Simulation summary

| Crystal | Symmetry | Method | E_form [eV/atom] |
|---|---|---|---|
| Ca2HfTiAs4 | P2/m | r²SCAN | -1.26 |
| U2Tl2Se5 | Cmce | r2SCAN+rVV10 | -1.18 |